Compound  Symmetry  Theory  Elastic constant C33 [GPa]  Elastic constant C44 [GPa]  Elastic constant C66 [GPa]  experiment
cubic ytterbium phosphide YbP  Fm-3m  optB86b-vdW  183  25.4  25.4  C44 = 62 GPa (NaCl structure, single crystal, Brillouin scattering)
tetragonal SSiZr  P4/nmm  BLYP  129  73.9  99.8  -
rhombohedral B4C  R-3m  LAK  558  163  216  -
α-Sr3(PO4)2  R-3m  B3LYP  170  34.9  36.0  -
tetragonal Mn7O12Si  I41/acd  B3LYP  315  77.8  53.2  -
perovskite F3KNi  Pm-3m  PBE+U  132  34.1  34.1  -
rock-salt RbBr  Fm-3m  revPBE+D3  31.1  3.1  3.1  C44 = 3.9 GPa (single crystal, 298 K, adiabatic)
theta-Al2Cu  -  optB88-vdW  180  19.9  42.8  -